| Crystal | Symmetry | Case | Functional | Remark | Result |
|---|---|---|---|---|---|
| CH2* → CH* + H* step on the Si-terminated PtSi(011) slab (axes b < a < c) | - | - | harmonic transition-state theory on r2SCAN+rVV10//rev-vdW-DF2 | the same calculation in rev-vdW-DF2 missed its lab check on barriers | log10 of the forward rate constant in s⁻¹ (200 °C) -5.5; log10 of the forward rate constant in s⁻¹ (300 °C) -2.2; log10 of the forward rate constant in s⁻¹ (400 °C) 0.1 |
| H atom transfer from adsorbed H2O to the Si-terminated (112) surface of tetragonal WSi2, leaving OH* | - | - | RPBE//rev-vdW-DF2 | not checked against measurements | reaction energy (each species adsorbed separately) -1.53 eV |
| monoclinic IGZO | #10 | Zn(Ga) defect, Ga and Zn ordered in rows, charge +1, spin 1, about Cs symmetry, nucleus: O with 2 Ga at 1.91 to 2.15 Å and 2 Zn at 1.97 to 2.01 Å, 2.61 Å from the atom with the most spin, mean of 2 alike | r2SCAN on HSE06 geometries | a mean over unlike nuclei or directions | net spin on the atom (in its Voronoi cell) 0.053 electrons |
| silicon nitride | - | knocked-on nitrogen atom, β-Si3N4 structure, on a threefold axis, bonded to 3 Si, 182-atom cell at 0 K, kicked along [-0.73 0.22 0.51 1], 40° from pointing at a bonded neighbour, on a line that passes 0.4 Å from the Si atom 4.3 Å ahead, one trajectory after a recoil of 15.7 eV | r2SCAN molecular dynamics | - | time of the highest potential energy 40.1 fs; distance of the struck atom from its site (at the highest potential energy) 2.00 Å; closest N-N approach in the cell 1.29 Å; closest N-Si approach in the cell 1.35 Å; closest Si-Si approach in the cell 2.27 Å |
| an O vacancy holding two H in amorphous In-Ga-Zn oxide (In:Ga:Zn = 10:1:1) | - | mean over sites | DD-PBE0 + transition-state theory with r2SCAN prefactors | a learned potential made the glass; not checked against measurements; in r2SCAN it would probably ionise first at some sites | log10 of the lowest-barrier hop's rate per second (charge 0, H moves among the metals, at 100 °C) -0.2; log10 of the lowest-barrier hop's rate per second (charge 0, H moves among the metals, at 250 °C) 3.5; log10 of the lowest-barrier hop's rate per second (charge 0, H moves among the metals, at 400 °C) 5.6 |
| bare W(110) | - | S atom (bonded to H and C, and to 2 W of the surface) of intact adsorbed EtSH, coverage 0.88 per nm² | RPBE ΔSCF on r2SCAN+rVV10 geometries | not checked against measurements; at best metastable, as a reacted form is lower | core-level S 2p3/2 binding-energy shift (relative to S bonded to H and C in gaseous EtSH, after adding the adsorbate-free surface's work function) -0.39 eV |
| gaseous Hthd | - | name: 2,2,6,6-tetramethyl-3,5-heptanedione (enol) | ωB97M-V//ωB97X-D3(BJ) | more diffuse functions might bind the anion more; the ion is at best metastable; a dipole-bound anion wouldn't show in this basis | adiabatic electron affinity 0.00 eV |
| H-decorated Al_In defect in the near-interface region of a-Al2O3 on bixbyite In2O3(001) | - | 1.1 Å into the bixbyite In2O3 from interface 1 | HSE06 | one site in one model; shallow levels aren't counted | stable charge across the gap of bixbyite In2O3 1 e |
| amorphous In-Ga-Zn oxide (In:Ga:Zn = 1:3:2) | - | O atom (bonded to 1 In, 1 Ga and 1 Zn at 1.81 to 2.11 Å), defect-free, quenched sample 2 | HSE06 on r2SCAN geometries | such values missed their lab check; a learned potential made the glass | quadrupole coupling C_Q of ¹⁷O 3.01 MHz |
| O2_i molecule in a-In-Ga-Zn-O at an In:Ga:Zn atomic ratio of 1:1:2 | - | at a site beside a void where it rests at charge 0 as a triplet O2 molecule, with O bonded to no metal, and O bonded to no metal, Fermi level at the conduction band minimum, against O2 gas | HSE06 (relaxed in HSE06) | a learned potential made the glass; not checked against measurements, and a related check on crystals missed; without dispersion; one site in one model | formation energy (charge 0) 1.32 eV; formation energy (charge -1) 0.93 eV; formation energy (charge -2) 0.55 eV |
| alpha-quartz SiO2 | P3221 | S on O's site next to interstitial F, charge -1, atom: Si with 3 O at 1.63 to 1.65 Å, 1 F at 1.68 Å and 1 S at 2.30 Å, 1.7 Å from the defect | r²SCAN | - | Bader charge of Si (ground state) 3.19 e; change in the Bader charge of Si (from the perfect crystal) -0.04 e |
| second transition state in the aqueous cleavage of the Si-O bond of SiF3-OPO(OH)2 (a cluster model of phosphosilicate glass) by HF with H3O⁺ | - | 3 further explicit waters, etchant at 1 mol/L, its parts already together, associative path; at this point: Si-O forms | ωB97M-V/SMD//B3LYP-D4 | - | Si-O Wiberg bond order (bond to the leaving group) 0.51; intrinsic atomic orbital charge on the central Si 2.06 e; intrinsic atomic orbital charge on the leaving O -0.96 e; Si-O Wiberg bond order (forming bond) 0.06 |
| monoclinic gallium oxide | - | S(O) defect, threefold (two octahedral Ga neighbors) O site, neutral, 1e20 defects/cm³, averaged over directions | r2SCAN + T-matrix and Boltzmann transport | this method missed its lab check | lattice thermal conductivity at 200 K 28.3 W/(m K); lattice thermal conductivity at 400 K 12.7 W/(m K); lattice thermal conductivity at 600 K 8.30 W/(m K) |
| the gas-phase ligand exchange Cu(acac)2 + SiH3N(CH3)2 → Cu(N(CH3)2)(acac) + SiH3OC(CH3)(CHC(CH3)(O)) | - | acac: acetylacetonate | PW6B95-D3(BJ)//ωB97X-D3(BJ) | not checked against measurements; the saddle lies below the separated products | activation enthalpy at 298 K (from separated reactants, doublet path) 66.0 kJ/mol |
| HF* → F* + H* on Cu(111) | - | - | optB88-vdW//rev-vdW-DF2 | the same calculation in rev-vdW-DF2 missed its lab check | activation barrier from the adsorbed reactant 0.85 eV; energy of the transition state relative to the gas-phase reactant 0.68 eV |
| amorphous Si4O5N2 | - | one HF molecule, at one cell's lowest site, centred 2.69 Å from the nearest atom of the undisturbed glass, closest contact H to N 1.73 Å, at rest | r2SCAN+rVV10 | a learned potential made the glass; for the intact gas, which may also react with the glass | harmonic wavenumber of the guest with the glass held still (highest mode) 3300 cm-1; harmonic wavenumber of the guest with the glass held still (2nd highest mode) 800 cm-1; harmonic wavenumber of the guest with the glass held still (3rd highest mode) 750 cm-1; harmonic wavenumber of the guest with the glass held still (4th highest mode) 180 cm-1; harmonic wavenumber of the guest with the glass held still (5th highest mode) 140 cm-1; harmonic wavenumber of the guest with the glass held still (6th highest mode) 70 cm-1 |
| monoclinic hafnium oxide | #14 | Si(Hf)-C(O) complex, charge +3, spin 1/2, on the O site with 3 Hf at a mean 2.08 Å, about C1 symmetry, nucleus: O with 1 C at 1.33 Å and 2 Hf at 2.11 to 2.32 Å, 1.33 Å from the atom with the most spin | HSE06 | - | net p spin on the atom (in its PAW sphere) 0.092 electrons |
| NiSi2 | - | open step along [11-2] on the (111) surface, fluorite structure, unreconstructed, terrace ending in a whole Si-Ni-Si layer, one layer high, from the vicinal (132) surface with terraces 7.6 Å wide, second lowest-energy edge termination in PBEsol at midway chemical potentials, whose least coordinated atom is Si with 5 neighbours, with 1 more Si atom per period than the crystal and its terraces would have | RPBE on rescaled PBEsol geometries | the same calculation in r2SCAN+rVV10 missed its lab check | step formation energy per period (chemical potentials midway between the pure elements' limits) 1095 meV; step formation energy per length (chemical potentials midway between the pure elements' limits) 163.2 meV/Å; step formation energy per period (Ni-rich, at pure Ni's chemical potential) 1329 meV; step formation energy per period (Si-rich, at pure Si's chemical potential) 861 meV |
| GaN (wurtzite), Ge content 12.5% of cation sites, compensating cation vacancies 4.17% of cation sites | - | stress-free, one quasi-random Ga40Ge6N48 cell, single domain | GGA-PBEsol | not checked against measurements | elastic constant C11 317 GPa; elastic constant C12 115 GPa; elastic constant C13 84 GPa; elastic constant C33 349 GPa; elastic constant C44 85 GPa |
| bare TiN(100) | - | reaction MoO2Cl2 → MoO2Cl* + Cl* at a full inhibitor layer of pyridine (bound by pyridine → C5H4N* + ½ H2; 4.5 per nm²), 1.78 nm² cell, gas at 10 Pa | transition-state theory on optB88-vdW//r2SCAN+rVV10 | not checked against measurements; from a constrained structure, not a true saddle; the top may be a constrained point on the way into the layer; with estimated vibrations | log10 of the reverse rate constant in s⁻¹ (400 °C) 4.6 |
| diamond cubic Si | Fd-3m | C on Si's site next to interstitial H, in its lowest form at each charge | HSE06 | - | change in formation energy at a hydrostatic volume change of -1.5% (charge -1, Fermi level at the valence band top) -116 meV; change in formation energy at a hydrostatic volume change of +1.5% (charge -1, Fermi level at the valence band top) 108 meV; change in formation energy at -1% strain under uniaxial stress along [110] in the most favourable orientation (charge -1, Fermi level at the valence band top) -193 meV; change in formation energy at +1% strain under uniaxial stress along [110] in the most favourable orientation (charge -1, Fermi level at the valence band top) -77 meV |
| the gas-phase abstraction ZrF4 + H → ZrF3 + HF | - | - | ωB97X-D3(BJ) | - | Hirshfeld charge on the Zr in the first product 0.85 e; H-F distance (new bond in the second product) 0.93 Å; H-F Mayer bond order (new bond in the second product) 0.97 |
| gas-phase DEA pathway of AlCl(AsH3) with AlCl⁻ as the ionic fragment and AsH3 as the neutral fragment | - | - | B2GP-PLYP-D3(BJ)//ωB97X-D3(BJ) | not checked against measurements | thermochemical threshold energy at 0 K 0.02 eV |
| clean (001)-oriented C54 TiSi2 surface | - | intact adsorbed MeOH, coverage 0.64 per nm² | r2SCAN on r2SCAN+rVV10 geometries | the thin slab distorts; the surface is metastable, as it has a lower form | work function with the adsorbate 3.28 eV |
| elementary step cyclo[C(CH2CH3)(SiH)CHCHCHCH]* ⟶ cyclo[C(CH2CH3)(Si)CHCHCHCH]* + H* on the Ni-terminated (100) facet of δ-Ni2Si in the cell setting b < a < c | - | - | r2SCAN+rVV10//rev-vdW-DF2 | the same calculation in rev-vdW-DF2 missed its lab check | activation barrier from the adsorbed reactant 0.05 eV |
| an isolated pair of neutral Mn and Ba atoms | - | lowest electronic state found, spin-unrestricted | scalar-relativistic r2SCAN | - | net number of unpaired spins (1.4 Å apart) 1; net number of unpaired spins (1.5 Å apart) 1; net number of unpaired spins (1.6 Å apart) 1; net number of unpaired spins (1.8 Å apart) 3 |
| gas-phase dissociative ionization e⁻ + SbH2(tBu) → SbH(tBu)⁺ (rearranged) + H + 2 e⁻ | - | - | PBE0-D3(BJ)//ωB97X-D3(BJ) | not checked against measurements | thermochemical threshold energy at 0 K 10.21 eV |
| gas-phase ligand-exchange reaction SiH2I2 + Al(C2H5)3 → SiHI2CH2CH3 + AlH(C2H5)2 | - | - | PBE0-D3(BJ)//ωB97X-D3(BJ) | not checked against measurements | reaction enthalpy at 298 K -24.6 kJ/mol |
| the gas-phase dissociative ionization e⁻ + AlMe2Br → AlMeBr⁺ + CH3 + 2 e⁻ | - | - | B2GP-PLYP-D3(BJ)//ωB97X-D3(BJ) | not checked against measurements | thermochemical threshold energy at 0 K 10.24 eV |
| amorphous Al2O3 with 7.2×10¹⁴ OH/cm² | - | reaction [C4H9O3P]H* + HfCl4 → [C4H9O3P]HfCl3* + HCl at a full inhibitor layer of butylphosphonic acid (bound by BuPO3H2 + OH* → PC4H10O3* + H2O; 5.4 per nm²), less one molecule per cell,, 1.11 nm² cell, gas at 10 Pa | transition-state theory on rev-vdW-DF2//r2SCAN+rVV10 | not checked against measurements; a chelated product may be lower; one patch of a glass that a learned potential made; the reference layer relaxed to a lower form; the slab has a lower form; with estimated vibrations | log10 of the reverse rate constant in s⁻¹ (250 °C) 11.5 |
| bare Ru(0001) | - | reaction HexSH → C6H13S* + H* (by S-H scission; HexSH = hexanethiol), 1.01 nm² cell, gas at 10 Pa | transition-state theory on optB88-vdW//r2SCAN+rVV10 | r2SCAN+rVV10 missed its lab check on sticking probabilities; a lower path may exist; with estimated vibrations | log10 of the rate constant of the reaction from the adsorbed state in s⁻¹ (250 °C) 10.6 |
| (001) surface of SnF4 | - | reaction Sn* + 4 F* + 4 CH4(g) → Sn vacancy + Sn(CH3)4(g) + 4 HF(g) at a top Sn atom (originally bonded to 6 F), 1.65 nm² cell | RPBE//r2SCAN+rVV10 | r2SCAN+rVV10 missed its lab check on which materials etch | overall reaction energy per atom removed 4.63 eV |